Simulation summary

Formula, Case, Functional, Remark, Result
"thermal ALD of TiAl on Al-terminated γ-TiAl(110) from TiCpCl3, then AlI3, then H2", "doses: 10 Pa for 2 s then 100 Pa for 10 s then 100 Pa for 10 s, with 5 s purges", a mean-field microkinetic model on r2SCAN+rVV10//rev-vdW-DF2 (worse than guessing on published processes), "this model missed its lab check; the model has no sink for the precursor's carbon, so any that stays limits growth; saturation is unsure, as dense layers rebuild the surface; the slab's lower magnetic state isn't used; no growth of TiAl, with solid TiC favoured; that may be false, as this functional puts deposition too far uphill; not yet steady", "net GPC (Al, 300 °C) -0.050 atoms/nm²; net GPC (Ti, 300 °C) -0.050 atoms/nm²"
"thermal ALD of CoAl on Al/Co-terminated CoAl(110) using sequential pulses of CpCo(CO)2, AlI3 and H2", "doses: 10 Pa for 2 s then 100 Pa for 10 s then 100 Pa for 10 s, with 5 s purges", a mean-field microkinetic model on optB88-vdW//rev-vdW-DF2 (worse than guessing on published processes), "this model missed its lab check; the model has no sink for the precursor's carbon, so any that stays limits growth; self-limited growth, with solid C favoured", "net GPC (Al, 400 °C) 1.2 atoms/nm²; net GPC (Co, 400 °C) 1.2 atoms/nm²"
"thermal ALD of CuAl2 on Al-terminated θ-CuAl2(001) from [Cu(Me-amd)]2, then AlH3(N(CH3)3)", "doses: 10 Pa for 2 s then 100 Pa for 10 s, with 5 s purges, Me-amd: N,N'-dimethylacetamidinate", a mean-field microkinetic model on r2SCAN+rVV10//rev-vdW-DF2 (worse than guessing on published processes), "this model missed its lab check; growth from the precursor alone may be false; the precursor already loosens a ligand as it lands; the model has no sink for the precursor's carbon, so any that stays limits growth; saturation is unsure, as dense layers rebuild the surface; unlimited, CVD-like growth from an endless supply of gas, off the film's composition, with solid C favoured; the co-reactant alone keeps depositing its own metal", "net GPC (Al, 300 °C) 0.00 atoms/nm²; net GPC (Cu, 300 °C) 200 atoms/nm²"
"thermal ALD of NiAl on Al/Ni-terminated NiAl(110) from Ni(tmeda)Cl2, then Al(N(CH3)2)3, then H2", "doses: 10 Pa for 2 s then 100 Pa for 10 s then 100 Pa for 10 s, with 5 s purges, tmeda: tetramethylethylenediamine", a mean-field microkinetic model on RPBE//rev-vdW-DF2 (worse than guessing on published processes), "this model missed its lab check; the model has no sink for the precursor's carbon, so any that stays limits growth; the precursor may be bound too weakly, as this method favours another spin; no growth of NiAl; that may be false, as this functional puts deposition too far uphill", "net GPC (Al, 100 °C) 0.00 atoms/nm²; net GPC (Ni, 100 °C) 0.00 atoms/nm²; net GPC (Al, 200 °C) 0.00 atoms/nm²; net GPC (Ni, 200 °C) 0.00 atoms/nm²; net GPC (Al, 400 °C) 0.087 atoms/nm²; net GPC (Ni, 400 °C) 0.070 atoms/nm²"
"RuAl growth by thermal ALD on aluminum-terminated RuAl(100) from Ru(CO)5, then the aluminum precursor Al(N(CH3)2)3 and finally H2", "doses: 10 Pa for 2 s then 100 Pa for 10 s then 100 Pa for 10 s, with 5 s purges", a mean-field microkinetic model on RPBE//rev-vdW-DF2 (worse than guessing on published processes), "this model missed its lab check; growth from the precursor alone may be false; the model has no sink for the precursor's carbon, so any that stays limits growth; no growth of RuAl, with solid C favoured; that may be false, as this functional puts deposition too far uphill", "net GPC (Al, 100 °C) 0.00 atoms/nm²; net GPC (Ru, 100 °C) 0.00 atoms/nm²"
thermal atomic layer deposition of Al3Ti from Ti(C6H6)2 followed by Al(C2H5)3 on the Al-terminated Al3Ti(110) surface, "doses: 10 Pa for 2 s then 100 Pa for 10 s, with 5 s purges", a mean-field microkinetic model on optB88-vdW//rev-vdW-DF2 (worse than guessing on published processes), "this model missed its lab check; the model has no sink for the precursor's carbon, so any that stays limits growth; saturation is unsure, as dense layers rebuild the surface; no growth of Al3Ti, with solid TiC favoured; that may be false, as this functional puts deposition too far uphill; not yet steady", "net GPC (Al, 200 °C) 0.00 atoms/nm²; net GPC (Ti, 200 °C) 0.00 atoms/nm²; net GPC (Al, 300 °C) 0.00 atoms/nm²; net GPC (Ti, 300 °C) 0.00 atoms/nm²"
"thermal ALD of IrAl on Al/Ir-terminated IrAl(110) from IrH(PF3)4, then Al(N(CH3)2)3, then H2", "doses: 10 Pa for 2 s then 100 Pa for 10 s then 100 Pa for 10 s, with 5 s purges", a mean-field microkinetic model on rev-vdW-DF2 (worse than guessing on published processes), "this model missed its lab check; growth from the precursor alone may be false; no growth of IrAl, with solid AlP favoured; that may be false, as this functional puts deposition too far uphill; not yet steady", "net GPC (Al, 300 °C) 0.00 atoms/nm²; net GPC (Ir, 300 °C) 0.00 atoms/nm²"
"thermal ALD of Al3Sc on Al/Sc-terminated Al3Sc(111) from ScCp2Cl, then AlH(CH3)2", "doses: 10 Pa for 2 s then 100 Pa for 10 s, with 5 s purges", a mean-field microkinetic model on rev-vdW-DF2 (worse than guessing on published processes), "this model missed its lab check; the model has no sink for the precursor's carbon, so any that stays limits growth; the cycles deposit an excess of the co-reactant's metal, with solid C favoured; the co-reactant alone keeps depositing its own metal", "net GPC (Al, 200 °C) 670 atoms/nm²; net GPC (Sc, 200 °C) 0.00 atoms/nm²; net GPC (Al, 300 °C) 81000 atoms/nm²; net GPC (Sc, 300 °C) 0.00 atoms/nm²; net GPC (Al, 400 °C) 600000 atoms/nm²; net GPC (Sc, 400 °C) 0.00 atoms/nm²"